{"formula": "PY5", "sg": "R-3m, #166", "xc": "SevenNet-l3i5 (machine-learned potential)", "K_0 [GPa]": 43}